Simulation summary

Calculations on a sheet of ordered Mo0.25W0.75S0.5Se1.5 (in-plane strain: -1%, biaxial) with PBEsol (remark: doubtful) yield an EA of 3.84 eV.

Calculations on a sheet of WTiMoS6 (+1% uniaxial strain in its plane, at right angles to a shortest lattice vector, other dimensions held) with PW91 yield an EA of 5.93 eV.

With r2SCAN, we obtain for a sheet of Sn2CdO3 (in the MgSn2O3 lattice) an EA of 3.50 eV.

With BLYP, we obtain for a sheet of PtSSe an EA of 4.19 eV.

With HSE06, we obtain for a sheet of InSbSe2Te (in the BiSbSe2Te lattice) (remark: doubtful) an EA of 4.56 eV.

Calculations on a sheet of InS with PBEsol+D3(BJ) yield an EA of 4.61 eV.

Calculations on a sheet of Bi2Te3 with PBEsol yield an EA of 4.46 eV.

With HSE06@PBE, we obtain for a sheet of Ge3S4Se2 (remark: doubtful) an EA of 5.34 eV.